compound & space group & system & method & remark & result \\
\hline
the gas-phase reaction Al(CH3CH(CH2)CH3)2Br → AlBr + CH3CH(CH3)CH2CH2CH(CH3)CH3 & - & - & ωB97M-V//PBE0-D3(BJ) & not checked against measurements & enthalpy of reaction at 298 K 86.6 kJ mol⁻¹ \\
breakup of surface-bound TaNCl$_{4}$ into surface-bound TaCl$_{4}$ and N fragments on (10$\bar{1}$1)-oriented, N-terminated epsilon-phase TaN & - & - & optB88-vdW//rev-vdW-DF2 & the same calculation in rev-vdW-DF2 missed its lab check; the barrier may be far too high, as the path may not begin at the reactant's lowest pose; only an estimate, as no saddle converged & E$_{a}$ from the adsorbed reactant 0.59 eV \\
low-density non-crystalline InGaZnO$_{4}$ (mass density 5.53 g/cm³) & - & O atom (neighbours Ga at 1.82 Å (which has 4 O), Zn at 1.94 Å (4 O), Zn at 1.96 Å (4 O); 2.59 Å from the defect) at interstitial H (charge 0; as H on metal; nearest metals Zn at 1.7 Å, Zn at 1.8 Å, Ga at 2.6 Å, Ga at 3.3 Å and Zn at 3.3 Å) & LAK on r2SCAN geometries & a learned potential made the glass; this form is never the stable one in HSE06 & s-projected atomic spin population (PAW sphere) 0.003 electrons; n$_{p}$↑ − n$_{p}$↓ within the atomic PAW sphere 0.057 electrons \\
Si dangling bond with mixed back-bonding (two C, one N) near nitrided-SiO$_{2}$-covered 4H-SiC(11$\bar{2}$0) & - & 0.6 Å into the 4H-SiC from interface 2, total charge 0, reaction: Si-H + H2O → Si-OH + H2 & r2SCAN+rVV10 & one path at one site in one model; an end point may not be fully relaxed; not checked against measurements & relative energy of the initial configuration (zero: neutral passivated defect alone + gaseous H$_{2}$O) 0.93 eV; E$_{TS}$ − [E(neutral passivated site) + E(H$_{2}$O, gas)] 1.43 eV; final-state energy E$_{FS}$ measured from the neutral passivated site and gas-phase H$_{2}$O at infinite separation -1.07 eV \\
an O vacancy near the interface of amorphous SiO2 on amorphous InGaZnO4 & - & 2.2 Å into the amorphous InGaZnO4 from interface 2, total charge 0, reaction: the O vacancy + H2 → 2 H on its cations & DFT-r2SCAN & one path at one site in one model; an end point may not be fully relaxed; not checked against measurements & E$_{IS}$ relative to neutral site + H$_{2}$(g) 0.61 eV; E$_{TS}$ − E(site⁰) − E(H$_{2}$, gas) 1.47 eV \\
otherwise clean Si(001)-2x1 strained in plane by −1.5% & - & reaction SiH2Cl* → SiH2* + Cl* (decomposition of an adsorbed fragment; the group's Cl moves to a surface Si atom that is three or more bonds from its site, and its Si atom bonds to a surface Si atom that is two bonds from its site) at the two atoms of one dimer (Si-SiH2Cl and Si-Cl), in-plane supercell area 2.29 nm² & RPBE//r2SCAN+rVV10 & not checked against measurements & ΔE to the best-site product found -0.68 eV \\
zinc-blende Si$_{0.5}$Ge$_{0.5}$ & - & interstitial nickel, ordered alloy, lowest-energy configuration along the migration path & DFT-HSE06 & not checked against measurements & relaxation volume in charge state 0 5.4 Å3 \\
gas-phase reaction SbH2(OiPr) → SbH3 + Me2CO & - & - & PBE0-D3(BJ) & - & magnitude of the imaginary frequency at the transition state 922 1/cm; transition-state C-H bond length (bond being broken) 1.385 Å; transition-state Sb-O bond length (bond being broken) 2.291 Å; forming Sb-H bond length in the transition state 1.888 Å \\
gaseous TiCp(NEtMe)3 & - & - & PBE0-D3(BJ) & - & molecular dipole moment 0.40 D; HOMO eigenvalue -5.60 eV; theoretical E$_{LUMO}$ − E$_{HOMO}$ 4.88 eV; ZPE 1093.7 kJ mol⁻¹; standard-state entropy at 298 K 652 J/(mol K); harmonic wavenumber of the most intense infrared absorption 2974 1/cm \\
slab model of the monoclinic ZrO$_{2}$ (110) surface (P21/c, free-standing, 8 cation layers) & - & surface cell: 1 × 2, adsorbates: none & r2SCAN+rVV10 & the same calculation in HSE06 missed its lab check; the k-mesh can miss a band edge & ionisation energy I from bulk E$_{v}$ (mean of top and bottom faces) 6.08 eV \\
cubic aluminium (Al) & Fm$\bar{3}$m & [211] tensile deformation with full transverse and shear relaxation & DFT-r2SCAN & past the first instability in r2SCAN & lowest vibrational frequency of a small supercell strained 15% in tension (rigid translations removed, imaginary shown as negative) -0.87 THz \\
the gas-phase dissociative ionization e⁻ + CH2(SiMe3)2 → (CH3)3SiCH2Si(CH2)(CH3)2⁺ (rearranged) + H + 2 e⁻ & - & parent molecule: bis(trimethylsilyl)methane & PBE0-D3(BJ)//ωB97X-D3(BJ) & not checked against measurements & reaction threshold energy from thermochemistry at 0 K 9.91 eV \\
the gas-phase dissociative ionization e⁻ + NiCl2(thf) → NiCl2⁺ + THF + 2 e⁻ & - & thf: tetrahydrofuran & r2SCAN-D4//ωB97X-D3(BJ) & not checked against measurements; a ground state's spin is unsure & reaction threshold energy from thermochemistry at 0 K 12.33 eV \\
diffusion of the Co self-interstitial along the Σ3 (112)[1-10] symmetric tilt grain boundary in fluorite CoSi2 & - & - & DFT-PBEsol & not checked against measurements; not relaxed in its magnetic state & point-defect segregation energy from bulk CoSi$_{2}$ (negative if exothermic) -0.35 eV \\
a-SiBCN (8 at.% H, Si$_{28}$B$_{24}$N$_{54}$C$_{8}$H$_{10}$ supercell) & - & reaction B-C + H2 → B-H + H-C of one molecule with one B-C bond, one reaction site chosen for its low-lying saddle point, scissile bond 1.64 Å, target B with a first shell of 1 N and 2 C, leaving C with 2 B and 2 Si at 91°, 117° and 121° to the scissile bond & rev-vdW-DF2 on r2SCAN+rVV10 geometries & the same calculation in r2SCAN+rVV10 missed its lab check on reaction energies; the glass is a bond-switching model; this glass's gap and easiest reactions may be those of defects & reaction energy ΔE referenced to the isolated molecule and the bare glass, negative if favorable -0.93 eV \\
a free-standing (110) film of 4 cation layers cut from rutile (P42/mnm) SnO2 & - & 2×1 cell, with 2 HCl taken up on each face per 43 Å² cell & one-shot HSE06 on r2SCAN+rVV10 orbitals and geometries & this method missed its lab check; sensitive to the arrangement of H; the k-mesh can miss a band edge & ionisation energy I from bulk E$_{v}$ (mean of top and bottom faces) 9.04 eV \\
gaseous CH2=CF & - & name: 1-fluorovinyl radical & ωB97M-V without VV10//ωB97X-D3(BJ) & not checked against measurements & isotropic static electronic polarizability 4.09 Å3 \\
WI$_{3}$ adsorbed on Si-terminated t-WSi$_{2}$(112) & - & - & detailed balance with unit sticking on optB88-vdW//rev-vdW-DF2 & the same calculation in rev-vdW-DF2 missed its lab check on binding energies & base-10 logarithm of the desorption rate constant in s⁻¹ at 200 °C -43.0; base-10 logarithm of the desorption rate constant in s⁻¹ at 300 °C -32.2; base-10 logarithm of the desorption rate constant in s⁻¹ at 400 °C -24.7 \\
α-cristobalite SiO2(101) with 4.9 single silanols per nm² & - & N atom (in a molecule with no bond to the surface; bonded to C and N; accepting an H bond from O) of intact adsorbed 1,2,4-triazole, coverage 0.61 per nm² & HSE06 ΔSCF on r2SCAN+rVV10 geometries & not checked against measurements & core-level N 1s binding-energy shift (relative to N bonded to C and N in gaseous triazole) 0.34 eV \\
ZrBeSi & P63/mmc & r2SCAN structure & r2SCAN + Boltzmann transport with a constant mean free path & this method missed its lab check; the bands' parts of the mean Hall coefficient nearly cancel, so unequal scattering could change even its sign & ordinary Hall coefficient R$_{0}$ at 295 K in a weak field parallel to a (negative for electron-like carriers) -3.10 ×10⁻¹⁰ m³/C; ordinary weak-field Hall coefficient at 295 K with the field along the c axis (negative for electron-like carriers) -21.0 ×10⁻¹⁰ m³/C; ordinary Hall coefficient R$_{0}$ in the weak-field limit at 295 K, averaged over directions (negative for electron-like carriers) -9.05 ×10⁻¹⁰ m³/C \\
a-Al$_{2}$O$_{3}$/a-SiO$_{2}$ interface with a nearby oxygen vacancy & - & distance to interface 2 = 5.9 Å, in a-SiO$_{2}$, Si coordination number 2 & DFT-r2SCAN & one site in one model; shallow levels aren't counted & stable charge state at the VBM of amorphous Al$_{2}$O$_{3}$ 2 e; stable charge state with the Fermi level at the conduction band minimum of a-Al$_{2}$O$_{3}$ 0.00 e \\
fcc Cu(111) / 4 atomic planes of CsCl-type RuAl(110) / fcc Cu(111) junction & - & stacked bottom to top, 18:8:18 surface unit cells, max. strain 1.6%, parallel close-packed directions, aligned electrodes & LDA + Landauer transport & the same calculation in r2SCAN missed its lab check on sharp joins of pure metals; an idealized interface; its magnetic state is unsure & specific resistance 1.71 fΩ m²; 1 − T̄ (T̄ = mean electron transmission probability) 65.6 %; G/A (Landauer) 0.3845 ×10¹⁵ S/m² \\
gas-phase reaction HfF3Cl → HfF2Cl + F & - & - & CCSD(T)//PBE0-D3(BJ) & not checked against measurements & bond dissociation enthalpy at 298 K 671.8 kJ mol⁻¹ \\
Li single atom on a free-standing 1H-MoSe$_{2}$ monolayer with a single O-for-Se substitution in the top Se layer & - & - & HSE06+rVV10 on r2SCAN+rVV10 geometries & the same calculation in r2SCAN+rVV10 missed its lab check & E$_{ads}$ at the most favorable site, referenced to the isolated atom, positive for binding 2.21 eV; ΔE$_{TS}$ for atom permeation, referenced to the gas-phase atom 1.26 eV; energy relative to an adatom on the pristine sheet at its deepest site -0.58 eV; energy relative to an adatom on the pristine sheet at the transition state for passing through 2.89 eV \\
CoCp2 adsorbed on hydroxylated α-Al2O3(0001), with 15.3 bridging OH per nm² & - & not dissociated, surface concentration 0.73E14 cm-2 & r2SCAN+rVV10 & - & total Bader charge summed over the adsorbate atoms, net of nuclear charge 0.00 e; vacuum level shift upon adsorption 0.10 eV; adsorbate spin magnetic moment from Hirshfeld partitioning (absolute value) 0.99 μ_B \\
initially bare (10$\bar{1}$0)-oriented GaN after a surface uptake of 4.1 × 10¹⁴ HCl/cm² & - & 0.99 nm² slab cell & r2SCAN+rVV10 & from a provisional projection & mean ICOHP for H-N pairs where the added H binds to 1 N -8.63 eV; avg. H-N bond order from ICOBI, added H on 1 N 0.83 \\
RuAl & Pm-3m & antisite disorder, long-range order parameter 0.91, where 1 is ordered and 0 random & DFT-PBEsol & - & d$_{min}$(Al–Al) 2.60 Å; shortest Al–Ru distance 2.45 Å; d$_{min}$(Ru–Ru) 2.51 Å \\
amorphous Ta2O5 with 4.7 OH per nm² & - & reaction O-[C4H12NSi]* + Hf(NMe2)4 → O-Hf(NMe2)3* + [C4H12NSi]NMe2 (Hf(NMe2)4 = tetrakis(dimethylamido)hafnium) at a full inhibitor layer of bis(dimethylamino)dimethylsilane (bound by SiMe2(NMe2)2 + H* → SiC4H12N* + C2H7N; 3.1 per nm²), less one molecule per cell,, 1.27 nm² cell, gas at 10 Pa & transition-state theory on optB88-vdW//r2SCAN+rVV10 & not checked against measurements; from a constrained structure, not a true saddle; one patch of a glass that a learned potential made; other bonds change too; the slab has a lower form; the true top may be higher; with estimated vibrations & log10 of the net turnover frequency in s⁻¹ at 150 °C, neglecting competing reactions -14.2; log10 of the net turnover frequency in s⁻¹ at 250 °C, neglecting competing reactions -12.8; log10 of the net turnover frequency in s⁻¹ at 350 °C, neglecting competing reactions -11.8 \\
HfO$_{2}$/SiO$_{2}$ on a (110)-oriented silicon substrate & - & O atom (bonded to 2 Si at 1.61 to 1.63 Å with an angle of 135°; 2.6 Å into the amorphous SiO2 from the SiO2/HfO2 interface nearest the channel's lower face) in a stack & DFT-HSE06 & one small model of the interface & oxygen partial atomic charge (IAO scheme, ground state) -0.91 e \\
reaction NbF$_{5}$(AsH$_{3}$)(g) + e⁻ → NbF$_{4}$(AsH$_{3}$)⁺(g) + F⁻(g) + e⁻ & - & - & PBE0-D3(BJ)//ωB97X-D3(BJ) & not checked against measurements & reaction threshold energy from thermochemistry at 0 K 9.29 eV \\
amorphous phase of HfO$_{2}$ & - & reaction Hf-O + NH3 → Hf-NH2 + H-O of one molecule with one Hf-O bond, one representative bond, d(Hf–O) = 2.25 Å, forming ∠Hf–O–Hf = 106° and 140°, attacked Hf bound to 6 O, leaving O to 3 Hf & PBE0-D3(BJ) on r2SCAN+rVV10 geometries & a learned potential made the glass & theoretical HOMO–LUMO gap at Γ of the initial molecule-free cell 6.44 eV; theoretical HOMO–LUMO gap of the reactant-complex cell at Γ 6.28 eV \\
wurtzite GaN doped with 8.33% Sc on the cation sites & - & (0001) film, biaxial strain ε = 0%, one quasi-random cation arrangement in a Ga$_{44}$Sc$_{4}$N$_{48}$ cell & DFT (LDA) & the same calculation in r2SCAN+rVV10 missed its lab check & electronic dielectric constant in the basal plane 5.79; high-frequency dielectric constant parallel to the c axis 5.97 \\